First-principles data

With HSE06-D3(BJ)//r2SCAN+rVV10, we obtain for bis(ethylcyclopentadienyl)ruthenium adsorbed on a full inhibitor layer of aniline (bound by aniline → aniline*; 3.3 per nm²) on amorphous HfO2 with 6.7 F per nm² (1.19 nm² cell) (remark: not checked against measurements; one patch of a glass that a learned potential made; the slab has a lower form) an adsorption energy of the intact molecule, negative when bound of -0.89 eV.